| crystal | symmetry | system | theory | remark | γ_surf [J/m^2] |
|---|---|---|---|---|---|
| Mn5Fe5Si6(011) surface | Amm2, orthorhombic | - | r2SCAN meta-GGA | - | 2.04 |
| CdZnGe2P4(211) surface | I-4, tetragonal | - | r2SCAN+rVV10 | - | 1.03 |
| Ag5Au4Zn2(112) surface | C2/m, monoclinic | - | r2SCAN meta-GGA | - | 0.94 |
| La12Sn5Se28(100) surface | P1, triclinic | - | r2SCAN+rVV10 | - | 0.64 |
| ScPdZn(130) surface | Cmcm, orthorhombic | - | r2SCAN meta-GGA | - | 1.31 |
| Ca3MgTe4(201) surface | Cmmm, orthorhombic | - | r2SCAN meta-GGA | - | 0.32 |
| Ti3Cu(110) surface | P4/mmm, tetragonal | - | r2SCAN meta-GGA | - | 1.99 |
| Ti2Co3Sn | P-3m1 | (10-10) surface | r2SCAN meta-GGA | - | 2.37 |
| Cu7AuGa8O16(130) surface | C2/m, monoclinic | - | r2SCAN meta-GGA | - | 0.98 |
| Mn2ScO4 | Imma | (101) surface | r2SCAN meta-GGA | perhaps lowered by a distortion | 1.06 |
| MnFe3(101) surface | P4/mmm, tetragonal | - | r2SCAN meta-GGA | - | 2.41 |
| NbCoRu(001) surface | Imma, orthorhombic | - | r2SCAN meta-GGA | - | 2.62 |
| BaPd2S4(001) surface | P21/m, monoclinic | - | r2SCAN meta-GGA | may be polar | 0.67 |
| CaPtGa4(100) surface | Cmcm, orthorhombic | - | r2SCAN+rVV10 | - | 1.18 |
| Y2PdZn16(01-12) surface | R3m, rhombohedral | - | r2SCAN meta-GGA | - | 1.27 |
| TiV3C2As2(10-12) surface | P3m1, trigonal | - | DFT (PBEsol) | - | 2.13 |